First-principles data

When Pd2CuIn4 (space group R-3m, #166) is calculated with r2SCAN, the mean atomic volume is 20.7 A^3/atom.